CaLaSb [I4/mmm] / DFT (PBEsol) / λ⟨ω²⟩: 38 meV² / electron-phonon-coupling-weighted log-average phonon energy: 10.6 meV
GaLa3Br3 [Pm-3m, no. 221] / DFT (PBEsol) / λ⟨ω²⟩: 27 meV² / electron-phonon-coupling-weighted log-average phonon energy: 11.5 meV
TiRe [Pm-3m] / DFT (PBEsol) / λ⟨ω²⟩: 176 meV² / electron-phonon-coupling-weighted log-average phonon energy: 19.7 meV
CdY3O [Pm-3m, no. 221] / DFT (PBEsol) / λ⟨ω²⟩: 125 meV² / electron-phonon-coupling-weighted log-average phonon energy: 17.4 meV
SnThPo [I4/mmm, no. 139] / DFT (PBEsol) / λ⟨ω²⟩: 20 meV² / electron-phonon-coupling-weighted log-average phonon energy: 10.9 meV / μ₀H_c(0 K): 0 mT
In2CuCa [Cmcm, no. 63] / DFT (PBEsol) / λ⟨ω²⟩: 48 meV² / electron-phonon-coupling-weighted log-average phonon energy: 11.4 meV
LuAu4 [I4/m] / DFT (PBEsol) / λ⟨ω²⟩: 24 meV² / electron-phonon-coupling-weighted log-average phonon energy: 9.2 meV
Mo2CuBe3 [P63/mmc] / DFT (PBEsol) / λ⟨ω²⟩: 361 meV² / electron-phonon-coupling-weighted log-average phonon energy: 33.0 meV
TaBaO3 [Pm-3m, no. 221] / DFT (PBEsol) / λ⟨ω²⟩: 435 meV² / electron-phonon-coupling-weighted log-average phonon energy: 32.2 meV
CuPd2Mg [I4/mmm, no. 139] / DFT (PBEsol) / λ⟨ω²⟩: 33 meV² / electron-phonon-coupling-weighted log-average phonon energy: 13.2 meV
YAgSb2 [P4/nmm] / DFT (PBEsol) / λ⟨ω²⟩: 71 meV² / electron-phonon-coupling-weighted log-average phonon energy: 12.3 meV / μ₀H_c(0 K): 0 mT
C49 hafnium disilicide / DFT (PBEsol) / λ⟨ω²⟩: 201 meV² / electron-phonon-coupling-weighted log-average phonon energy: 23.7 meV / μ₀H_c(0 K): 0 mT
InPt5Si [P4/mmm, no. 123] / DFT (r2SCAN) / λ⟨ω²⟩: 66 meV² / ω_log (r2SCAN): 10.8 meV